First-principles data

Q: What does r²SCAN give for the KLaNb2O6 (100) surface (I-42m) (8.5 Å slab)?
A: The mean nearest-neighbour distance is 2.079 Å, the slab thickness between the outermost nuclei is 7.670 Å and the minimum distance between any two atoms is 1.895 Å.

Task: estimate the HSE06 result for MgScNi (P4/mmm) (remark: doubtful: it includes the strain energy of another functional's geometry).
Answer: formation energy from the elements -0.26 eV atom⁻¹

Task: estimate the HSE06+D3(BJ) result for a two-dimensional structure of ZnIn2S4 (R3m) (1 monolayer) (remark: doubtful).
Answer: valence band maximum below the vacuum level 4.07 eV

Q: What does MACE-MPA-0 (machine-learned potential) give for the NbPt2 (110) surface (I4/mmm) (9.6 Å slab)?
A: The γ_surf is 1.71 J/m^2.

Task: estimate the r²SCAN result for neutral V_Ag (9-fold site) in Ca3Ag4Al7 (P-1) (28-site supercell).
Answer: average outward relaxation of the first-neighbor shell around the defect 0.009 Å and largest atomic shift in the host crystal 0.239 Å

Q: What does MACE-MPA-0 (machine-learned potential) give for neutral V_Sn in CrRh6Sn (P4/mmm) (32-site supercell, all Δμ = 0 relative to the elemental phases)?
A: The formation energy E_f is 3.18 eV.

Task: estimate the OFR2 result for Cr2Ti3NbN6 (P3m1).
Answer: electronic density of states near the Fermi level (within about 0.4 eV) 0.378 states/eV per atom, spin polarization near E_F -2.68 % and maximum atom-resolved spin moment 2.575 Bohr magnetons

Task: estimate the PBEsol result for Al_Ga in LaPdGa (P-6m2) (1 of 12 replaced).
Answer: substitutional energy 0.32 eV

Q: What does r2SCAN+SOC give for Ta_Mo (site 2 of 2) in K2Mo3As3 (P-6m2) (1 of 12 replaced)?
A: The electronic density of states near the Fermi level (within about 0.4 eV) is 0.445 states/eV per atom.

Q: What does vdW-DF-cx give for the NbSi2C3 (100) surface (Imm2) (9.4 Å slab)?
A: The work function Φ is 4.26 eV.

Q: What does PET-MAD-S 1.6 (machine-learned potential) give for AuBiAs (P213) (remark: without LO-TO splitting)?
A: The ω_max(Γ) is 175 cm^-1.

Q: What does PBEsol+DMFT give for Hf2RuAl3 (R-3m)?
A: The largest long-lived d-shell local moment in the paramagnetic state is 0.096 Bohr magnetons and the largest instantaneous d-shell magnetic moment is 1.470 Bohr magnetons.

Q: What does MS1 give for neutral H_i in Ti4Co7Ge6 (Im-3m) (34-site supercell) (remark: doubtful: the average over energy may be far from the value at the Fermi level itself, and can even change the other way)?
A: The electronic density of states near the Fermi level (within about 0.4 eV) is 0.802 states/eV per atom.

Task: estimate the AM05 result for the LaYCu2Si2 (11-20) surface (P-3m1) (4.1 Å slab) (remark: doubtful: the cells may differ in a second way, such as a distortion that only some of them made, so their differences needn't come from the stated change).
Answer: work function Φ 2.54 eV

Q: What does PBEsol give for neutral V_Mo in MoP (P6_3/mmc) ((0001)-oriented, in-plane biaxial strain of +1%, supercell size 36 atoms)?
A: The average outward relaxation of the first-neighbor shell around the defect is -0.086 Å and the largest atomic shift in the host crystal is 0.087 Å.

Q: What does PBEsol give for Zn3SSeTe (Imm2)?
A: The harmonic average of the effective mass of holes over crystal directions is 0.231 m₀, the polycrystalline shear modulus in the Voigt-Reuss-Hill approximation is 28.29 GPa, the Hill-averaged Young's modulus is 73.84 GPa, the ν_H is 0.305 and the polycrystalline longitudinal sound velocity is 4.394 km/s.

Task: estimate the HISS result for MgSc5Ni4 (P4/mmm).
Answer: calculated energy band gap 0.00 eV

Q: What does PBEsol+D3(BJ) give for Pb_Ag in Ag2ZnSnS4 (I-42m) (1 of 8 replaced)?
A: The calculated max. energy gap near E_F is 0.320 eV and the calculated E_gap (HOMO-LUMO) is 0.000 eV.

Task: estimate the r2SCAN+D4 result for neutral V_K in KLaO2 (P6_3/mmc) (32-site supercell, all Δμ = 0 relative to the elemental phases).
Answer: formation energy E_f 3.79 eV

Q: What does SevenNet-0 (machine-learned potential) give for Cu_Fe in Nb2Fe3Co (P6_3/mmc) (1 of 18 replaced)?
A: The substitutional energy is 0.86 eV.

Q: What does GAM give for the (10-10) surface of Pd7Cu4Ga (P-3m1) (11.0 Å film)?
A: The electronic density of states near the Fermi level (within about 0.2 eV) is 0.405 states/eV per atom.

Q: What does PBEsol give for Pd3Se2 (R32)?
A: The electronic density of states near the Fermi level (within about 0.4 eV) is 0.361 states/eV per atom.

Q: What does HSE06 give for neutral V_Si in CaFeNiSi2 (I-4m2) (45-site supercell, all Δμ = 0 relative to the elemental phases) (remark: doubtful: it includes the strain energy of another functional's geometry)?
A: The formation energy E_f is -3.02 eV.

Task: estimate the LDA result for the In4AsSb3 (010) surface (C2/m) (6.2 Å slab) (remark: doubtful).
Answer: electronic density of states near the Fermi level (within about 0.2 eV) 0.596 states/eV per atom